Q: What does PW6B95-D3(BJ) on a saddle from the learned potential OrbMol-v2 give for the abstraction RuOF4(g) + GeH3(g) → RuOF3(g) + GeH3F(g) (remark: not checked against measurements; DFT didn't confirm this saddle)?
A: The relative electronic energy of the doublet TS (separated reactants = 0) is -249.8 kJ mol⁻¹.

Q: What does RPBE//r2SCAN+rVV10 give for the etch step (*Ge)(*Si)(*SiH)GeH + H2O2(g) → (*Ge)(*SiH)GeH(OH) + *Si(OH) (H2O2 breaking the Ge-Si back bond) on H/Si0.5Ge0.5(100)-(2×1) at a coverage of one H on each dimer atom (at the Ge that starts bonded to H at 1.54, Si at 2.40, Si at 2.46 and Ge at 2.44 Å, whose 2.40 Å bond breaks, 1.22 nm² cell) (remark: not checked against measurements; one random arrangement of the alloy)?
A: The E(product) − E(separated reactants) is -2.75 eV.

Q: What does r2SCAN on HSE06 geometries give for Ti substituting for Hf in ferroelectric orthorhombic HfO2 (charge -2, spin 1, about C1 symmetry, nucleus: O with 3 Hf at 2.03 to 2.14 Å, 3.55 Å from the atom with the most spin) (remark: the electron may be partly the host's own; in a test radical the isotropic part was over 25% off the all-electron value)?
A: The ¹⁷O hyperfine coupling (Axx + Ayy + Azz)/3 is -3.38 MHz and the axial component of the ¹⁷O hyperfine tensor, (A∥ − A_iso)/2 is -0.71 MHz.

Task: estimate the LAK ΔSCF on r2SCAN geometries result for a Ga atom (with a share of the trapped electrons; neighbours O at 1.89, 1.91 and 1.92 Å; nearest metal Ga at 2.55 Å; 1.58 Å from the defect) at an O vacancy holding one H (charge -1; as H on metal; the missing O was bonded to 3 Ga; nearest metals Ga at 1.6 Å, Ga at 1.7 Å, Ga at 2.2 Å, Zn at 3.3 Å and Ga at 3.5 Å) in amorphous Ga-Zn oxide (Ga:Zn = 2:1) (remark: not checked against measurements; a learned potential made the glass; metals trap two of the electrons; without the cell's charged background, about 0.2 eV higher per unit of positive charge).
Answer: Ga 2p chemical shift in binding energy, referenced to the average of all Ga sites in the defect-free film -0.44 eV

Task: estimate the harmonic transition-state theory on optB88-vdW//rev-vdW-DF2 result for the reaction Al(EtCp)Cl* → AlCl* + (EtCp)* on Al-terminated Ni2Al3(10-11) (remark: the same calculation in rev-vdW-DF2 missed its lab check on barriers; DFT didn't follow the whole path).
Answer: log₁₀ of the forward rate constant kf (s⁻¹) at 200 °C 6.6, log₁₀ of the forward rate constant kf (s⁻¹) at 300 °C 7.8, log₁₀ of the forward rate constant kf (s⁻¹) at 400 °C 8.7 and log10(k_rev/s⁻¹) at 300 °C, per site at unit coverages 1.7

Task: estimate the DFT-r2SCAN result for Mg in an interstitial position in TiSi2 (#63) (remark: not checked against measurements; it pushes an atom of Si off its site).
Answer: heat of solution of Mg from bulk magnesium 4.82 eV

Q: What does rev-vdW-DF2 give for AlI3* on Al/Rh-terminated RhAl(110) precovered with 5.9 Cl*/nm² (1.01 nm² cell) (remark: an adsorbate has partly split; a ligand has nearly left the adsorbed molecule)?
A: The net adsorbate charge (Bader partitioning of the electron density) is 0.81 e, the adsorption-induced work function change is 0.03 eV and the largest harmonic frequency of the adsorbed species is 360 1/cm.

Q: What does RPBE on r2SCAN geometries give for Fe migration by the interstitial mechanism in WC (P-6m2) (remark: not checked against measurements)?
A: The migration barrier within the (001) plane is 2.77 eV, the upper-bound activation energy for migration in three dimensions is 4.60 eV and the dissolution energy of Fe at the rate-limiting saddle point (reference: bulk iron) is 8.77 eV.

Task: estimate the DFT-PBEsol result for Re migration by the vacancy mechanism in hcp Co (P63/mmc) (path: the lowest for long-range travel, on Co's site, paired with a vacancy of Co) (remark: a rival form or path lies close; the same calculation in RPBE missed its lab check).
Answer: lowest eigenvalue of the saddle-point elastic dipole tensor relative to the orientation-averaged ground state (positive for lattice expansion) -1.7 eV, second-largest eigenvalue of the migration dipole tensor P_sad − ⟨Pgs⟩, ground state averaged over its orientations, positive sign for dilation 4.0 eV and highest principal value of the activation elastic dipole tensor (saddle point minus orientation-averaged ground state, positive for expansion) 7.0 eV

Task: estimate the r2SCAN+rVV10 result for a surface O atom (bonded to H and Zn; accepting an H bond from O; 0.7 Å above the adsorbate-free surface's top heavy atom) beside intact adsorbed H2S on hydroxylated wurtzite ZnO(0001) surface with 5.6 OH per nm² in bridge sites (coverage 0.92 per nm²) (remark: the slab has an unscreened polarization field; at best metastable, as a reacted form is lower; a bond of the surface opens).
Answer: O-H bond distance 0.96 Å, O-Zn bond distance 1.92 Å and H···acceptor distance of the hydrogen bond accepted from O 1.84 Å

Task: estimate the DFT-PBEsol result for wurtzite GaN with P on 8.33% of the anion sites (stress-free, Ga48P4N44 cell) (remark: the same calculation in r2SCAN+rVV10 missed its lab check).
Answer: εxx^∞ (x ⊥ c) 6.40 and ε∞ (E ∥ c) 6.74

Q: What does PBEsol with a finer k-mesh on r2SCAN+rVV10 geometries give for an MFM capacitor at V = 0 (film: Pca21 ZrO2 (001), both electrodes: IrO2 (100) with O termination) (8 cation planes thick, rutile IrO2 strained to fit the film, single domain, polarization counted from cubic fluorite, polarized from bottom to top, with one O moved from the film's outermost layer into the electrode at the bottom interface, one per 80 Å², neutral cell) (remark: the same calculation in r2SCAN+rVV10 missed its lab check; an electrode reconstructed; the film didn't stay uniform, so its phase and any polarization are only the starting ones)?
A: The E(O moved into electrode) − E(O on its original site) is 5.56 eV.

Task: estimate the rev-vdW-DF2 result for the band of the bend of CH bonded to two C and Ir (mixed with the C-C stretch of CH bonded to two C and Ir; the highest in wavenumber of 5 such; 2 modes per cell) at the reacting site after the step RuCp2 → Ru(C5H5)* + C5H5* on bare Ir(111) (1.0 nm² cell) (remark: such values missed their lab check in r2SCAN+rVV10; the product may have lower forms).
Answer: intensity-weighted centroid of the harmonic frequencies 1332 1/cm

Q: What does DD-r2SCAN give for a Se–N defect pair (Se(Si)–N(i)) in Si (in its lowest form at each charge)?
A: The lowest eigenvalue of the elastic dipole tensor in charge state +1, with the Fermi level at the VBM (positive for lattice expansion) is 2.8 eV, the P2 (principal elastic dipole components ordered P1 ≤ P2 ≤ P3, positive = expansive), q = +1, EF = E_VBM is 4.3 eV and the highest elastic dipole principal value for the defect with charge +1, Fermi level at the top of the valence band (expansion positive) is 20.7 eV.

Task: estimate the HSE06-D3(BJ)//r2SCAN+rVV10 with a CCSD(T) cluster correction result for the reaction O-SiH2I* + H2O2 → O-SiHI(OH)* + H2O (oxidant's insertion; following O-H* + SiH2I2 → O-SiH2I* + HI; the grafted Si is bonded to one O of the surface) on α-cristobalite SiO2(101) slab with 4.9 single Si–OH groups per square nanometer of surface (1.63 nm² cell) (remark: not checked against measurements; other bonds change too).
Answer: reaction energy from separated reactants to separated products -5.07 eV, energy of the adsorbed products relative to the separated reactants, prior to desorption -5.76 eV and desorption energy E_des of the gaseous product 0.69 eV

Task: estimate the LAK on r2SCAN geometries result for an O atom (bonded to 2 In and 1 Zn; 2.92 Å from the defect) at an O vacancy (charge +2; the missing O was bonded to 2 In and 1 Ga; nearest metals Ga at 1.8 Å, In at 2.4 Å, In at 2.6 Å, Zn at 3.2 Å and In at 3.5 Å) in amorphous oxide with a metal composition of In:Ga:Zn = 5:1:6 (remark: such values missed their lab check; a learned potential made the glass).
Answer: ¹⁷O QCC (C_Q) 3.81 MHz

Q: What does DFT-r2SCAN give for S substituted for Si at the Σ3 (112)[1-10] STGB in cubic fluorite-type CoSi2 (one solute atom per 1.04 nm²) (remark: not checked against measurements; the fracture surfaces are metastable; the host has moments that may be an artifact)?
A: The ΔW_sep per solute atom (Rice-Wang), solute at the most stable site of either fracture surface, negative for embrittlement is -1.99 eV, the change in ideal work of separation per area, solute in its most stable free-surface site on either side is -0.31 J m⁻² and the free surface segregation energy E_seg (bulk CoSi2 substitutional reference, solute in its lowest-energy site on either fracture surface, exothermic negative) is -2.21 eV.

Task: estimate the harmonic transition-state theory on optB88-vdW//rev-vdW-DF2 result for the reaction HfNF3* → HfNF2* + F* on Hf/N-terminated HfN(100) (remark: the same calculation in rev-vdW-DF2 missed its lab check on barriers).
Answer: log₁₀ of the forward rate constant kf (s⁻¹) at 200 °C -0.2, log₁₀ of the forward rate constant kf (s⁻¹) at 300 °C 2.1, log₁₀ of the forward rate constant kf (s⁻¹) at 400 °C 3.7 and log10(k_rev/s⁻¹) at 300 °C, per site at unit coverages 6.9

Task: estimate the ωB97M-V/SMD//B3LYP-D4 result for the aqueous etching reaction in which HF acts with H3PO4 to split the Si–N bond of Si(NH2)2(OH)-N(SiH3)2 (a model cluster for Si3N4) (3 further explicit waters, etchant at 1 mol/L, its parts already together, associative path) (remark: this method missed its lab check; in ωB97M-V/SMD it lies below a neighboring minimum, so is no barrier from that side).
Answer: relative Gibbs energy of TS1 (Si-O formation, 25 °C, separated reactants taken as zero) 0.5 kJ mol⁻¹

Q: What does r2SCAN+rVV10 give for the etch step (*Si)3CH + Cl(g) → (*Si)3C• + HCl(g) (Cl• taking H) on 4H-polytype SiC(000-1) with one H atom bonded to each outermost C (0.98 nm² cell) (remark: not checked against measurements; on the hexagonally stacked one of this polytype's two terraces; without the halogen atom's spin-orbit coupling)?
A: The reaction energy from the separated reactants to the separated products is -0.21 eV.

Q: What does LAK on r2SCAN geometries give for an O atom (bonded to 3 In; 3.45 Å from the defect) at an O vacancy holding two H (charge 0; as two H on metals; the missing O was bonded to 4 In; nearest metals In at 2.1 Å, In at 2.2 Å, In at 2.4 Å, In at 2.6 Å and In at 3.8 Å) in amorphous In-Ga-Zn oxide (In:Ga:Zn = 3:1:1) (remark: such values missed their lab check; a learned potential made the glass; the structure isn't a minimum in HSE06)?
A: The ¹⁷O QCC (C_Q) is 5.02 MHz.

Q: What does HSE06-D3(BJ)//r2SCAN+rVV10 give for the ligand transfer F* + SiCl2(CH3)2 → Cl* + SiFCl(CH3)2, which hands Cl to a top Hf atom (originally bonded to 6 F) on HfF4 (amorphous) (1.39 nm² cell) (remark: r2SCAN+rVV10 missed its lab check on barriers; a more strongly bound state lies off this path; one site of one small amorphous model)?
A: The overall barrier height with desorption, max(Ej − Ei) for state j after state i is 0.70 eV.

Q: What does LC-ωPBE-D3(BJ)/SMD//B3LYP-D4 give for the aqueous cleavage of the Ge-Si bond of GeH2-Si on an edge of a ten-atom cage cut from silicon and capped with H, as on a (100) face, with Si elsewhere (a cluster model of SiGe) by F⁻ (3 further explicit waters, etchant at 1 mol/L, direct path with no adduct) (remark: this method missed its lab check; the change with temperature is unreliable; ωB97M-V's barriers for Ge and SiGe are far above those from measured etch rates)?
A: The common logarithm of the transition-state theory (TST) rate per bond per second in 1 molar etchant at 80 °C is -14.7.

Task: estimate the PBEsol (partly with r2SCAN force constants) + T-matrix and Boltzmann transport result for oxygen vacancies in ZnInGaO4 (#160) (ordered model, (1 Ga + 3 Zn)-coordinated O site, neutral, 1e20 defects/cm³) (remark: the same calculation in r2SCAN missed its lab check; the real, disordered material conducts heat much less well; a lower structure may have been missed; this charge state may not be the stable one).
Answer: average rate of phonon scattering by defects at 0.5 THz 0.042 ns⁻¹, average rate of phonon scattering by defects at 1 THz 0.91 ns⁻¹, average rate of phonon scattering by defects at 1.5 THz 8.3 ns⁻¹ and average rate of phonon scattering by defects at 2 THz 72 ns⁻¹

Task: estimate the transition-state theory with Eckart tunneling on ωB97M-V//ωB97X-D3(BJ) result for the gas-phase proton-transfer ligand exchange between MoO2I2 and (CH3)2NNH2 forming MoO2(CH3N(CH3)NH)I + HI (remark: this method missed its lab check on rates).
Answer: log₁₀[k∞(100 °C)/(cm³ molec⁻¹ s⁻¹)] -17.0, log₁₀[k∞(200 °C)/(cm³ molec⁻¹ s⁻¹)] -16.8, log₁₀[k∞(300 °C)/(cm³ molec⁻¹ s⁻¹)] -16.6 and log₁₀[k∞(400 °C)/(cm³ molec⁻¹ s⁻¹)] -16.5

Q: What does DFT-HSE06 give for vacant O site in amorphous In–Ga oxide (In:Ga = 3:1) (mean over 8 sites with 3 In + 1 Ga around the O site, Fermi level at the conduction band minimum, against ½O2) (remark: a learned potential made the glass; not checked against measurements)?
A: The E_f (q = +2) is 2.72 eV.

Task: estimate the DFT-HSE06 result for CH on Se's site in free-standing monolayer PdSe2 (pentagonal) (remark: a hybrid suits the metal reservoir poorly; a lower bound, as the guest's own compounds aren't counted; not checked against measurements).
Answer: formation energy of the neutral defect under Se-rich conditions, with C from graphite and H from H2 gas 3.25 eV and formation energy of the neutral defect under Pd-rich conditions, with C from graphite and H from H2 gas 2.60 eV

Q: What does HSE06 ΔSCF on r2SCAN+rVV10 geometries give for a C atom (bonded to 3 H and C) of intact adsorbed HexSH on amorphous Al2O3 bearing 7.2 OH groups per square nanometer (coverage 0.45 per nm²) (remark: its lab check passed, but had no case like this; one small patch, and a learned potential made the glass; the surface is metastable, as it has a lower form)?
A: The binding energy Eb of the carbon 1s level with respect to the vacuum level of the surface without adsorbates (calibrated to one measured line) is 289.42 eV.

Q: What does G0W0@ωB97X-D3(BJ)//ωB97X-D3(BJ) give for gaseous As(tBu) (name: (tert-butyl)arsenic) (remark: not checked against measurements)?
A: The EB of occupied level 13 (numbered from the HOMO, degenerate levels grouped) is 19.8 eV, the EB of occupied level 14 (numbered from the HOMO, degenerate levels grouped) is 22.5 eV and the EB of occupied level 15 (numbered from the HOMO, degenerate levels grouped) is 25.5 eV.

Task: estimate the DFT-r2SCAN result for grain boundary diffusion of Te along the Σ5 (310)[001] symmetric tilt grain boundary in fcc Rh (remark: this method missed its lab check).
Answer: segregation energy relative to the most stable site in bulk Rh (negative = favourable) -1.05 eV

Task: estimate the RPBE//r2SCAN+rVV10 result for a neutral Pb atom on Si's site in H-covered Si(001)-2×1, strained by +1.5% in its plane (2.44 nm² cell) (remark: r2SCAN+rVV10 missed its lab check).
Answer: E_seg, 9th → 1st (outermost) layer (negative if favorable) -0.13 eV, E_seg(9→2), negative = favourable -0.27 eV, segregation energy to the 3rd atomic layer from the 9th, between the dimer rows (negative = energetically favored) -0.36 eV, E_seg, 9th → 3rd layer, under a dimer row (negative if favorable) 0.11 eV, layer-9-to-layer-4 segregation energy, inter-row position, negative values favour segregation -0.26 eV and segregation energy from layer 9 to layer 4 (beneath a dimer row), negative if favorable 0.19 eV

Q: What does rev-vdW-DF2 give for the band of the bend of NH bonded to two Si (mixed with the rock of CH3 bonded to N; 2 modes per cell) at the reacting site after the step N-H* + Hf(NMe2)4 → N-Hf(NMe2)3* + HNMe2 on β-Si3N4(10-10) with 4.5 NH2 and 4.5 NH per nm² (1.3 nm² cell) (remark: not checked against measurements; the product may have lower forms)?
A: The surface-normal component of the infrared intensity per cell is 1.3 km/mol.